Simulation summary

compound; method; grain-boundary energy γGB [J m⁻²]; excess volume Vex [Å]; specific resistance [fΩ m²]
a Σ17(410) grain boundary in Cu; r²SCAN; 0.98; 0.291; 0.126
Σ9(221) interface in a bicrystal of molybdenum; r²SCAN; 2.27; 0.272; 0.863